1. rhombohedral Cu₂NiSiO₆ (R3), start: HSE06: spin-polarised G0W0 from HSE06 (with r2SCAN+U's spin-orbit coupling added) HSE06+G0W0 band gap with spin-orbit coupling 1.28 eV, splitting between majority- and minority-spin CBMs (HSE06-based G0W0, SOC included) 4.01 eV, HSE06+G0W0+SOC energy of the lowest empty d level relative to the conduction band minimum 0.00 eV
2. rhombohedral FeF₃ (R3̄c), start: HSE06: spin-polarised G0W0 from HSE06 (with PBEsol+U's spin-orbit coupling added) HSE06+G0W0 band gap with spin-orbit coupling 7.96 eV, splitting between majority- and minority-spin CBMs (HSE06-based G0W0, SOC included) 0.00 eV, HSE06+G0W0+SOC energy of the lowest empty d level relative to the conduction band minimum 0.00 eV
3. trirutile Ta₂VO₆, start: HSE06: spin-polarised G0W0 from HSE06 (with PBEsol+U's spin-orbit coupling added) HSE06+G0W0 band gap with spin-orbit coupling 1.47 eV, splitting between majority- and minority-spin CBMs (HSE06-based G0W0, SOC included) 0.00 eV, HSE06+G0W0+SOC energy of the lowest empty d level relative to the conduction band minimum 0.00 eV
4. CoV2O4 (I41/amd), start: HSE06: spin-polarised G0W0 from HSE06 (with r2SCAN+U's spin-orbit coupling added) HSE06+G0W0 band gap with spin-orbit coupling 2.93 eV, splitting between majority- and minority-spin CBMs (HSE06-based G0W0, SOC included) 0.11 eV, HSE06+G0W0+SOC energy of the lowest empty d level relative to the conduction band minimum 0.00 eV
5. rhombohedral NiTeO₃ (R3̄), start: HSE06: spin-polarised G0W0 from HSE06 (with r2SCAN+U's spin-orbit coupling added) HSE06+G0W0 band gap with spin-orbit coupling 4.97 eV, splitting between majority- and minority-spin CBMs (HSE06-based G0W0, SOC included) 0.00 eV, HSE06+G0W0+SOC energy of the lowest empty d level relative to the conduction band minimum 0.49 eV
6. Ge2TcO6 (P-31m), start: HSE06: spin-polarised G0W0 from HSE06 (with r2SCAN+U's spin-orbit coupling added) HSE06+G0W0 band gap with spin-orbit coupling 3.22 eV, splitting between majority- and minority-spin CBMs (HSE06-based G0W0, SOC included) 0.00 eV, HSE06+G0W0+SOC energy of the lowest empty d level relative to the conduction band minimum 0.00 eV
7. rhombohedral InMoO₃ (R3̄), start: HSE06: spin-polarised G0W0 from HSE06 (with r2SCAN+U's spin-orbit coupling added) HSE06+G0W0 band gap with spin-orbit coupling 2.33 eV, splitting between majority- and minority-spin CBMs (HSE06-based G0W0, SOC included) 0.00 eV, HSE06+G0W0+SOC energy of the lowest empty d level relative to the conduction band minimum 1.27 eV
8. orthorhombic CuMnAsO₄ (Cmcm), start: HSE06: spin-polarised G0W0 from HSE06 (with r2SCAN+U's spin-orbit coupling added) HSE06+G0W0 band gap with spin-orbit coupling 2.38 eV, splitting between majority- and minority-spin CBMs (HSE06-based G0W0, SOC included) 0.00 eV, HSE06+G0W0+SOC energy of the lowest empty d level relative to the conduction band minimum 2.79 eV
9. triclinic Fe₃Mo₅O₁₂ (P1), start: HSE06: spin-polarised G0W0 from HSE06 (with PBEsol+U's spin-orbit coupling added) HSE06+G0W0 band gap with spin-orbit coupling 1.53 eV, splitting between majority- and minority-spin CBMs (HSE06-based G0W0, SOC included) 1.09 eV, HSE06+G0W0+SOC energy of the lowest empty d level relative to the conduction band minimum 0.00 eV
10. MnZrO3 (R3c), start: HSE06: spin-polarised G0W0 from HSE06 (with r2SCAN+U's spin-orbit coupling added) HSE06+G0W0 band gap with spin-orbit coupling 5.36 eV, splitting between majority- and minority-spin CBMs (HSE06-based G0W0, SOC included) 0.00 eV, HSE06+G0W0+SOC energy of the lowest empty d level relative to the conduction band minimum 0.22 eV
11. rhombohedral Fe₂GaVO₆ (R3), start: HSE06: spin-polarised G0W0 from HSE06 (with r2SCAN+U's spin-orbit coupling added) HSE06+G0W0 band gap with spin-orbit coupling 2.22 eV, splitting between majority- and minority-spin CBMs (HSE06-based G0W0, SOC included) 1.80 eV, HSE06+G0W0+SOC energy of the lowest empty d level relative to the conduction band minimum 0.00 eV
12. FeVO3 (R-3), start: HSE06: spin-polarised G0W0 from HSE06 (with r2SCAN+U's spin-orbit coupling added) HSE06+G0W0 band gap with spin-orbit coupling 1.66 eV, splitting between majority- and minority-spin CBMs (HSE06-based G0W0, SOC included) 1.90 eV, HSE06+G0W0+SOC energy of the lowest empty d level relative to the conduction band minimum 0.00 eV
13. rhombohedral Fe₃MoO₆ (R3̄), start: HSE06: spin-polarised G0W0 from HSE06 (with r2SCAN+U's spin-orbit coupling added) HSE06+G0W0 band gap with spin-orbit coupling 1.08 eV, splitting between majority- and minority-spin CBMs (HSE06-based G0W0, SOC included) 1.84 eV, HSE06+G0W0+SOC energy of the lowest empty d level relative to the conduction band minimum 0.00 eV